Calculated properties

At the r²SCAN with semicore states level, an O atom (bonded to 2 In, 1 Ga and 1 Zn at 1.90 to 2.26 Å) in low-density a-InGaZnO4 model with ρ = 5.53 g·cm⁻³ (pristine structure from quench run 7) (remark: such values missed their lab check; a learned potential made the glass) shows an oxygen-17 quadrupolar coupling C_Q of 3.54 MHz.